Simulation summary

compound  space group  system  functional  remark  result
O-deficient site (V_O) with added N close to the a-ZrO₂/a-Al₂O₃ interface  -  distance from interface 1 into the amorphous Al₂O₃: 0.1 Å  HSE06 hybrid DFT  one site in one model; this method missed its lab check  ε(+2/0) − E_VBM, a-ZrO₂ 1.94 eV; ε(0/-1) − E_VBM, a-ZrO₂ 2.33 eV
Ni substituting for Si at the Σ5 (310)[001] symmetric tilt grain boundary in fluorite CoSi2  -  one solute atom per 0.89 nm²  r2SCAN meta-GGA  not checked against measurements; the host has moments that may be an artifact; the fracture surfaces are metastable  Rice-Wang change in work of separation per solute atom, solute left in its as-cleaved position (negative if embrittling) 0.02 eV; ΔW_sep per unit area, no solute redistribution after cleavage 0.00 J/m2; E(solute at its as-cleaved free-surface site) − E(solute substituted in bulk CoSi₂) -1.55 eV
monoclinic ZrO₂  P2₁/c, monoclinic  Ag-on-Zr substitution, μ_tot(q = -2) = 1 μB, μ_tot(q = -3) = 0 μB  r2SCAN meta-GGA  the host also self-traps holes; such values missed their lab check  emission FWHM at 0 K for hole capture in charge state -3 0.41 eV
monoclinic HfO2(001) between Ti3AlC(001) electrodes  -  Ti atom (bonded to 2 C at 2.02 Å, 1 O at 2.05 Å and 2 Al at 2.83 to 2.91 Å; bonded to the added O; 2.2 Å into the electrode from the electrode's other outer plane) at interstitial O (4.1 Å into the electrode from the electrode's outer plane) in a stack  r2SCAN ΔSCF  atoms' shifts narrowly missed their lab check; one small model of the interface; the stack's own moments are left out  Fermi-level-referenced Ti 2p3/2 binding energy (calibrated with one measured line) 454.30 eV; Ti 2p core-level shift relative to the mean binding energy inside the defect-free electrode 0.12 eV
Cu(110) (clean surface)  -  surface Cu atom (bonded to 7 Cu, and to Cl and Mo of the adsorbate; level with the adsorbate-free surface's top heavy atom) beside the adsorbed product of the step MoO2Cl2 → MoO2Cl* + Cl*, 0.93 nm⁻² coverage  r2SCAN+rVV10  not fully relaxed in its magnetic state; the product may have lower forms  Cu-Cu bond length (min) 2.43 Å; max. Cu-Cu bond distance 2.66 Å; r(Cu_surf–Cl_ads) 2.36 Å; r(Cu_surf–Mo_ads) 2.62 Å
O interstitial close to the Ge(001)/GeO₂ interface  -  bonded to 2 Ge (charge 0) or 2 Ge (charge -2), 1.2 Å into Ge from interface 1  TASK  one site in one model; shallow levels aren't counted  q for all EF within the Ge band gap 0.00 e
transfer of Yb₂(C₅H₅)₄(NH₂)₂ from the crystal to the gas phase  -  molecular crystal, space group I222  rev-vdW-DF2  this method missed its lab check on differences between like compounds  ΔZPE of sublimation -4.7 kJ/mol
C-doped GaP (F-43m, 6.25% of Ga sites substituted, 1.5×10²¹ cm⁻³)  -  periodic dopants in charge state q = 0, undoped lattice parameters from r2SCAN, w/o SOC  r2SCAN meta-GGA  not checked against measurements; the conduction band edge is ill-defined  energy shift on doping of the lowest component of the split conduction band minimum -0.472 eV; spectral weight of the lowest sublevel of the split CBM 20 %; dopant-induced shift of the second-lowest CBM sublevel -0.057 eV; unfolding weight of the second CBM sublevel in order of increasing energy 60 %; energy shift upon doping of the third-lowest level of the split conduction band minimum 0.246 eV; w3 of the split conduction band minimum 8 %
amorphous InGaZnO_x (In/Ga/Zn molar ratio 10/1/1)  -  Zn atom (bonded to 4 O; 3.82 Å from the defect) at an O vacancy (charge 0; the missing O was bonded to 3 In and 1 Ga; nearest metals Ga at 1.5 Å, In at 2.2 Å, In at 2.2 Å, In at 2.8 Å and In at 3.6 Å)  HSE06 on r2SCAN geometries  such values missed their lab check; a learned potential made the glass; the structure isn't a minimum in HSE06; includes a lasting rearrangement of the glass  ⁶⁷Zn quadrupole coupling constant (C_Q) 26.4 MHz
gas-phase dissociation Ru(MeCp)H → Ru(MeCp) + H  -  -  CCSD(T)//ωB97X-D3(BJ)  not checked against measurements; some of this molecule's thresholds have a large triples correction  bond dissociation energy at 0 K 3.33 eV
MoP  P-6m2  Fe on P's site, rich limits set by the pure elements or spontaneous vacancies, ignoring other compounds  RPBE on r2SCAN geometries  not checked against measurements  Fe impurity formation energy in the Mo-rich limit, referenced to bulk Fe 1.67 eV; Fe impurity formation energy in the P-rich limit, referenced to bulk Fe 2.92 eV
amorphous InGaZnO_x (In/Ga/Zn molar ratio 2/3/1)  -  O vacancy holding one H (charge 0; as H on metal; the missing O was bonded to 1 In, 2 Ga and 1 Zn; nearest metals Ga at 1.9 Å, Zn at 2.1 Å, Ga at 2.5 Å, In at 2.7 Å and Ga at 3.3 Å)  HSE06 on r2SCAN geometries  not checked against measurements; a learned potential made the glass; it may ionize in a larger cell; this form is never the stable one in HSE06  standard deviation of the complete electron paramagnetic resonance line shape from hyperfine coupling to indium, gallium and hydrogen nuclei 78.6 mT; root-mean-square width of the entire electron spin resonance spectrum arising from indium, gallium and hydrogen hyperfine interactions (neglecting the nucleus that broadens it most) 45.7 mT; participation ratio (PR) of the spin density as a fraction of a roughly 170-atom cell 0.045
HfZrO4  Pc  Rh on Hf's site, net spin 0 μB at charge -3 and 1 μB at charge -4, in a metastable form at charge -3  HISS  it has rearranged away from the named sites; a lower electronic state was found; one charge is never the lowest (negative U); the host also self-traps holes; such values missed their lab check  vertical emission energy for radiative capture of a hole by the defect in charge state -4 3.90 eV
SrF2(111)  -  reaction SrBr* + F* → Sr vacancy + SrFBr(g) at a top Sr atom (originally bonded to 7 F), 1.29 nm² cell  ωB97M-V//r2SCAN+rVV10  not checked against measurements  energy required for desorption of the etch product 6.72 eV
α-quartz SiO2(10-10) with 7.6 vicinal silanols per nm²  -  etch step (*O)SiF3 + HCl(g) → *OH + SiClF3(g) (HCl breaking the last Si-O back bond; once the site has reacted with 2 HF), 1.31 nm² cell  HSE06-D3(BJ)//r2SCAN+rVV10 with a ωB97M-V cluster correction  not checked against measurements  reactant adsorption energy (negative if bound) -0.39 eV; ΔE_rxn with reactants and products at infinite separation 0.33 eV; ΔE_rxn from isolated reactants to adsorbed products (before desorption) 0.02 eV; desorption energy of the gas-phase product 0.31 eV
2H-MoS₂ (P63/mmc) with a substitutional Zr_Mo density of 7.7×10²⁰ cm⁻³ (4.17% of the Mo sublattice)  -  layered crystal in bulk form, neutral dopant superlattice, r2SCAN+rVV10 cell parameters of the undoped host, SOC excluded  HSE06 on r2SCAN+rVV10 geometries  not checked against measurements  ΔEC on doping (host-core aligned) 0.043 eV; band-unfolding weight of the CBM state 95 %; zirconium character of the conduction band edge 0.3 %
indium gallium oxide (amorphous, 1 In per 1 Ga)  -  O atom (bonded to 4 In; 3.45 Å from the defect) at interstitial H (charge +1; as a hydroxyl; nearest metals In at 2.5 Å, In at 2.6 Å, In at 2.7 Å, Ga at 2.8 Å and Ga at 2.8 Å)  r2SCAN meta-GGA  such values missed their lab check; a learned potential made the glass; includes a lasting rearrangement of the glass; the sign means little, as η is near 1  oxygen-17 quadrupolar coupling C_Q -2.78 MHz; EFG asymmetry parameter η 0.90
amorphous In-Ga-Zn oxide (In:Ga:Zn = 3:2:1)  -  Zn atom (neighbours O at 1.92, 1.93, 2.02 and 2.03 Å; nearest metal Zn at 2.74 Å; 2.27 Å from the defect) at interstitial H (charge +1; as a hydroxyl; nearest metals Zn at 2.3 Å, In at 2.4 Å, In at 2.6 Å, In at 2.7 Å and In at 3.5 Å)  r2SCAN meta-GGA  such values missed their lab check; a learned potential made the glass  ⁶⁷Zn quadrupole coupling constant (C_Q) -22.3 MHz; EFG asymmetry parameter η 0.86
6-atom Co cluster on θ-TaN(0001) with a full layer of NH in the sites of the next N  -  -  DFT (PBEsol)  an idealized termination; the same calculation in r2SCAN+rVV10 missed its lab check; reactions weren't searched for, so a lower one may exist  energy of a surface-bond-breaking form relative to the ground-state intact form -1.64 eV
HCHO(ads) → HCO(ads) + H(ads) on Ir(111) with 1.9 nm⁻² of preadsorbed hexafluoroacetylacetonate  -  1.61 nm² cell, hfac: hexafluoroacetylacetonate  RPBE//rev-vdW-DF2  the saddle is mainly another motion than the bond's breaking  intrinsic activation energy of the surface step, from the adsorbed reactant 0.59 eV; reverse reaction barrier with respect to separately adsorbed products 1.20 eV
gallium zinc oxide (amorphous, 1 Ga per 1 Zn)  -  O atom (bonded to 2 Ga and 1 Zn; 2.62 Å from the defect) at interstitial H (charge -1; as a hydroxyl; nearest metals Zn at 2.5 Å, Zn at 2.6 Å, Zn at 3.0 Å, Ga at 3.0 Å and Zn at 3.2 Å)  LAK on r2SCAN geometries  such values missed their lab check; a learned potential made the glass; metals trap two of the electrons  oxygen-17 quadrupolar coupling C_Q 4.77 MHz
indium zinc oxide (amorphous, 1 In per 3 Zn)  -  Zn atom (bonded to 4 O; 2.59 Å from the defect) at interstitial H (charge -1; as H on metal; nearest metals Zn at 1.6 Å, Zn at 1.7 Å, Zn at 2.0 Å, Zn at 2.6 Å and Zn at 3.4 Å)  r2SCAN meta-GGA  not checked against measurements; a learned potential made the glass; usually not the lowest form at this charge; without the cell's charged background, about 0.2 eV higher per unit of positive charge; with the core hole its sign may differ  initial-state Zn 1s core-level binding energy shift relative to the Zn average in the defect-free film 0.01 eV; Zn 1s binding energy shift in the initial-state approximation, relative to the same atom without the defect 0.08 eV
amorphous hydrogenated silicon with 10 at.% hydrogen content (simulated as H₁₂Si₁₀₈)  -  reaction Si-Si + HBr → Si-Br + H-Si of one molecule with one Si-Si bond, one 2.43 Å Si–Si′ bond selected for low TS energy, attacked Si with 4 Si nearest neighbors, leaving Si′ with 4, ∠Si–Si′–Si = 94°, 104°, 126° from this bond  rev-vdW-DF2 on r2SCAN+rVV10 geometries  the same calculation in r2SCAN+rVV10 missed its lab check on reaction energies; a learned potential made the glass; other bonds change too; some cells of the glass have a lower form  E(product) − E(empty glass) − E(free molecule) -0.66 eV
a shorted capacitor of tetragonal (P42/nmc) HfO2 (100) between N-ended TiN(111) electrodes  -  8 cation planes thick, clamped to the polar phase's lattice, pseudocubic indices, fourfold axis in the plane along the polar phase's long axis, rock-salt TiN strained to fit the film, abrupt single-domain model  RPBE on r2SCAN+rVV10 geometries  not checked against measurements; an electrode reconstructed; an electrode reconstructed in the reference capacitor  energy difference ΔE with respect to the equivalent polar-film capacitor -7 meV per formula unit; two-interface and field contribution to the energy versus the polar capacitor -0.89 J/m2
Cl_i in amorphous In₂O₃  -  at a site hosting a chloride anion at q = -1, Cl coordinated to two In (2.46 Å, 2.93 Å), EF = EC, ½Cl₂ reference  HSE06 hybrid DFT  a learned potential made the glass; not checked against measurements; one site in one model; includes a lasting rearrangement of the glass  ΔEf (charge -1) -0.02 eV
amorphous form of InGaZnO₄  -  Zn atom (bonded to 3 O and 1 H; to 4 O without the defect; 1.75 Å from the defect) at an O vacancy holding one H (charge -1; as H on metal; the missing O was bonded to 1 In, 2 Ga and 1 Zn; nearest metals Zn at 1.9 Å, Ga at 1.9 Å, In at 2.5 Å, Ga at 2.9 Å and Ga at 3.1 Å)  r2SCAN meta-GGA  not checked against measurements; a learned potential made the glass; it may ionize in a larger cell; metals trap two of the electrons, and in HSE06 such forms are almost never as stable as charge +1; includes a lasting rearrangement of the glass; without the cell's charged background, about 0.2 eV higher per unit of positive charge; with the core hole its sign may differ  initial-state Zn 1s core-level binding energy shift relative to the Zn average in the defect-free film 0.68 eV; Zn 1s binding energy shift in the initial-state approximation, relative to the same atom without the defect 0.71 eV
GaSb  F-43m  P on Sb's site at the Sb core of the 30° Shockley partial, Burgers vector 1/6⟨112⟩, line along ⟨110⟩, glide plane (111), core structure: glide set, with its core atoms paired along the line, one defect per 17.3 Å of line  r2SCAN meta-GGA  this method missed its lab check in Si  binding energy to the dislocation in charge state 0 (positive = attractive) 0.27 eV
adsorbate-free wurtzite-type ZnO(10-10)  -  F atom (bonded to 3 Zn of the surface) of the adsorbed product of the step WF5* → WF4* + F* (earlier: WF6 dissociates at its bond to F), 0.75 nm⁻² coverage  r2SCAN on r2SCAN+rVV10 geometries  the product may have lower forms  atoms-in-molecules (AIM) charge on F in the ground state -0.77 e; final-state partial charge on F from Bader analysis, including the charge of the core hole -0.05 e; adsorbate Bader electron gain in the core-hole state (overstates charge transfer) 0.20
bare Si(100), with buckled dimers (p(2×2))  -  one impact of a neutral 50 eV Xe atom, incident along the normal, aimed at a point 0.1 Å from the highest Si atom, on a line that passes 0.10 Å from Si at the top and 1.82 Å from Si 1.4 Å below the top, slab at 0 K, depths below the host's highest atom, negative above it  r2SCAN molecular dynamics  the slab is thin for this impact; one trajectory, not a mean  instantaneous penetration depth of the projectile at 1.3 fs -4.14 Å; instantaneous penetration depth of the projectile at 8.9 fs -3.49 Å; instantaneous penetration depth of the projectile at 16.5 fs -2.84 Å; instantaneous penetration depth of the projectile at 24.2 fs -2.19 Å; instantaneous penetration depth of the projectile at 32.2 fs -1.55 Å; instantaneous penetration depth of the projectile at 34 fs -1.42 Å
chlorine-terminated germanium (111) with one Ge-Cl bond per top-layer atom  -  etch step F(g) → F (on the site's own Ge), with none of the surface's bonds parted (the first reaction of F• near the Ge-Ge back bond of (*Ge)3GeCl), 1.25 nm² surface cell  r2SCAN+rVV10  a state is metallic, and so sensitive to the k-mesh; the etchant has already bound at the start; the saddle may be that of another motion  zero-point correction to the activation barrier (from the start of the path) -0.02 eV; ZPE(TS) − ZPE(separated reactants) 0.03 eV
Rh  Fm-3m, cubic  (111) cleavage through a layer of substitutional Bi on Rh sites, Bi areal density 4.0 nm⁻², i.e. 1 per 4 in-plane primitive cells, uncharged cell, interlayer spacing 2.19 Å at the cut  r2SCAN meta-GGA  -  normal traction Tn at rigid opening δ = 0.25 Å 22.0 GPa; normal traction Tn at rigid opening δ = 0.45 Å 25.6 GPa; normal traction Tn at rigid opening δ = 0.65 Å 24.0 GPa; normal traction Tn at rigid opening δ = 0.9 Å 19.8 GPa; normal traction Tn at rigid opening δ = 1.4 Å 11.3 GPa; normal traction Tn at rigid opening δ = 2.2 Å 3.75 GPa
In–O bond cleavage in the indium silicate cluster model In(OH)₂(H₂O)–OSi(OH)₃ by aqueous H₂O₂ with the reagent's O–O bond left intact  -  with 3 extra explicit water molecules and 1 M etchant, route where the new group first attaches to the metal  ωB97M-V/SMD//B3LYP-D4  this method missed its lab check; includes the metal's uptake of water; the metal may hold too few waters; forms with a further bridge, which can be much lower, were left out  Gibbs free energy of association of the separated reactants into the reactant complex at 25 °C -34.4 kJ/mol; first transition-state free energy referenced to the reactants at infinite separation (indium–oxygen bond formation, 25 °C) -11.1 kJ/mol; ΔG for forming the first intermediate, with the bond unbroken and a new non-water ligand on the metal, from the separate reactants at 25 °C -15.7 kJ/mol; Gibbs energy ΔG at 25 °C of transition state 2 (2 hydrogen transfers) referenced to infinitely separated reactants -6.6 kJ/mol; ΔG(separated reactants → Int2) at 25 °C, with the bond still intact and a new ligand other than water on the metal -26.4 kJ/mol; Gibbs free energy of TS3 (2 H transfers) relative to the separated reactants at 25 °C 2.7 kJ/mol